DFT results

Calculations on NiW<sub>4</sub>S<sub>8</sub> in P-3m1 with DFT-r2SCAN yield an enthalpy of formation of -0.8 eV per atom. With r²SCAN+rVV10, we obtain for CdIn2GeN4 in I-42m an enthalpy of formation of -0.1 eV per atom. Calculations on Ni3BeSi2 in P-3m1 with DFT-r2SCAN yield an enthalpy of formation of -0.5 eV per atom. Calculations on PdBi in P6<sub>3</sub>/mmc with r²SCAN+rVV10 yield an enthalpy of formation of -0.3 eV per atom.